DFT results

## a-HfO2 (6.7 OH/nm²), reaction O-H* + HfCp(NMe2)3 → O-Hf(C5H5)(NMe2)2* + HNMe2 (HfCp(NMe2)3 = (cyclopentadienyl)tris(dimethylamido)hafnium) at a full inhibitor layer of 1-hexyne (bound by BuCCH + OH* → C6H9* + H2O; 5.0 per nm²), 1.19 nm² supercell, gas pressure 10 Pa
transition-state theory on rev-vdW-DF2//r²SCAN+rVV10 results
remark: not checked against measurements; from a constrained structure, not a true saddle; one patch of a glass that a learned potential made; the final products' energy is unknown; with estimated vibrations
log₁₀ of the net reaction rate per surface site (s⁻¹) at 150 °C, side reactions ignored: -95.2
log₁₀ of the net reaction rate per surface site (s⁻¹) at 250 °C, side reactions ignored: -78.4
log₁₀ of the net reaction rate per surface site (s⁻¹) at 350 °C, side reactions ignored: -67.0

## clean (100) surface of TiN, reaction Mo(CO)6 → Mo(CO)5* + CO* at a full inhibitor layer of thiophene (bound by thiophene → C4H3S* + ½ H2; 3.9 per nm²), less one molecule per cell,, 1.78 nm² supercell, gas pressure 10 Pa
transition-state theory on r²SCAN+rVV10 results
remark: not checked against measurements; other bonds change too; the inhibitors move aside, over an unknown barrier; the product can fall back, so it assumes a further step that takes 1 s; with estimated vibrations
log₁₀ of the net reaction rate per surface site (s⁻¹) at 150 °C, side reactions ignored: -4.2
log₁₀ of the net reaction rate per surface site (s⁻¹) at 250 °C, side reactions ignored: -6.4
log₁₀ of the net reaction rate per surface site (s⁻¹) at 350 °C, side reactions ignored: -7.9

## θ-TaN(0001) (full NH layer at the lattice positions of the next N), reaction N-H* + MoF6 → N-MoF5* + HF, 0.89 nm² supercell, gas pressure 10 Pa
transition-state theory on optB88-vdW//r²SCAN+rVV10 results
remark: r2SCAN+rVV10 missed its lab check on sticking probabilities; includes a rearrangement of the surface; its electronic state is in doubt
log₁₀ of the net reaction rate per surface site (s⁻¹) at 150 °C, side reactions ignored: -5.6
log₁₀ of the net reaction rate per surface site (s⁻¹) at 250 °C, side reactions ignored: -2.4
log₁₀ of the net reaction rate per surface site (s⁻¹) at 350 °C, side reactions ignored: -1.6
log₁₀ of the net reaction rate per surface site (s⁻¹) at 450 °C, side reactions ignored: -1.5

## dimerized Si(100)-(2×1) slab bearing one OH per dimer along one side of the row and one H per dimer along the other, reaction O-H* + RuCp2 → O-Ru(C5H5)* + CpH (RuCp2 = bis(cyclopentadienyl)ruthenium), 1.18 nm² supercell, gas pressure 10 Pa
transition-state theory on ωB97M-V//r²SCAN+rVV10 results
remark: r2SCAN+rVV10 missed its lab check on sticking probabilities; an upper limit; with estimated vibrations
log₁₀ of the net reaction rate per surface site (s⁻¹) at 150 °C, side reactions ignored: -20.2
log₁₀ of the net reaction rate per surface site (s⁻¹) at 250 °C, side reactions ignored: -16.2
log₁₀ of the net reaction rate per surface site (s⁻¹) at 350 °C, side reactions ignored: -13.6
log₁₀ of the net reaction rate per surface site (s⁻¹) at 450 °C, side reactions ignored: -11.7

## amorphous Si3N4 with surface densities of 4.3 NH2 and 4.3 NH per nm², reaction N-H* + Cu(dmap)2 → N-Cu(dmap)* + Hdmap (Cu(dmap)2 = bis(1-dimethylamino-2-propoxo)copper), 2.33 nm² supercell, gas pressure 10 Pa
transition-state theory on r²SCAN+rVV10 results
remark: this method missed its lab check on sticking probabilities; its edge-sharing tetrahedra may be unusually reactive; one patch of a glass that a learned potential made; the slab has a lower form
log₁₀ of the net reaction rate per surface site (s⁻¹) at 150 °C, side reactions ignored: 1.2
log₁₀ of the net reaction rate per surface site (s⁻¹) at 250 °C, side reactions ignored: 1.9
log₁₀ of the net reaction rate per surface site (s⁻¹) at 350 °C, side reactions ignored: 1.5
log₁₀ of the net reaction rate per surface site (s⁻¹) at 450 °C, side reactions ignored: 1.0

## amorphous MoO3 with a surface OH density of 4.1 per nm², a proxy for native molybdenum oxide, with the product of O-H* + MoO2Br2 → O-MoO2Br* + HBr in place, reaction MoO2Br* + H2 → (MoO2Br·H2)* (with its H-H bond parted), 1.46 nm² supercell, gas pressure 10 Pa
transition-state theory on optB88-vdW//r²SCAN+rVV10 results
remark: not checked against measurements; a structure isn't fully relaxed; one patch of a glass that a learned potential made; the path was followed in a higher electronic state; the precursor's own reaction is doubtful; with estimated vibrations
log₁₀ of the net reaction rate per surface site (s⁻¹) at 150 °C, side reactions ignored: -17.7
log₁₀ of the net reaction rate per surface site (s⁻¹) at 250 °C, side reactions ignored: -13.9
log₁₀ of the net reaction rate per surface site (s⁻¹) at 350 °C, side reactions ignored: -11.3
log₁₀ of the net reaction rate per surface site (s⁻¹) at 450 °C, side reactions ignored: -9.4

## wurtzite-structure (B4) CoO(0001) with 5.7 bridging OH per nm², standing in for the native oxide of cobalt, reaction Ru(cymene)(chd) → Ru(cymene)* + chd (Ru(cymene)(chd) = (1,3-cyclohexadiene)(p-cymene)ruthenium), 1.40 nm² supercell, gas pressure 10 Pa
transition-state theory on optB88-vdW//r²SCAN+rVV10 results
remark: r2SCAN+rVV10 missed its lab check on sticking probabilities; a higher saddle may lie on the way; a lower path may exist; the saddle covers only part of the step; this method nearly closes the oxide's gap; with estimated vibrations
log₁₀ of the net reaction rate per surface site (s⁻¹) at 150 °C, side reactions ignored: -6.2
log₁₀ of the net reaction rate per surface site (s⁻¹) at 250 °C, side reactions ignored: -5.0
log₁₀ of the net reaction rate per surface site (s⁻¹) at 350 °C, side reactions ignored: -4.3
log₁₀ of the net reaction rate per surface site (s⁻¹) at 450 °C, side reactions ignored: -3.8

## clean (110) surface of tungsten, reaction Mo(cht)(CO)3 → C10H7MoO3* + H* (by C-H scission; Mo(cht)(CO)3 = tricarbonyl(cycloheptatriene)molybdenum) at a full inhibitor layer of aniline (bound by aniline → C6H6N* + ½ H2; 2.7 per nm²), less one molecule per cell,, 1.48 nm² supercell, gas pressure 10 Pa
transition-state theory on rev-vdW-DF2//r²SCAN+rVV10 results
remark: not checked against measurements; assumes that the H is carried off; with estimated vibrations
log₁₀ of the net reaction rate per surface site (s⁻¹) at 150 °C, side reactions ignored: 4.2
log₁₀ of the net reaction rate per surface site (s⁻¹) at 250 °C, side reactions ignored: 3.8
log₁₀ of the net reaction rate per surface site (s⁻¹) at 350 °C, side reactions ignored: 2.7